Simulation summary

SiO2(101) surface in the α-cristobalite phase with a silanol number of 4.9 OH/nm² (single silanols), etch step (*O)3Si(CF3) + HF(g) + H2O(g) → (*O)2SiF(CF3) + *OH + H2O(g) (HF breaking the Si-O back bond, with H2O as the proton's relay), 1.63 nm² surface cell
functional: r²SCAN+rVV10
highest occupied level of the slab relative to the vacuum level before reaction: -8.40 eV
vacuum-referenced lowest unoccupied eigenvalue of the slab prior to the step: -1.65 eV
slab HOMO energy vs. vacuum after reaction, with any gas-phase product removed: -7.80 eV
E_LUMO of the reacted slab (E_vac = 0, any gas product removed): -1.36 eV